Simulation summary

formula & symmetry & system & method & theoretical E$_g$ [eV] \\
\hline
Ga$_4$Se$_3$S & P3m1 & -2.4% (0001) biaxial strain & PBE0@PBE & 2.75 \\